formula	space group	system	functional	bulk modulus [GPa]
CoRuSc₄	I422	at 4 GPa	DFT-r2SCAN	110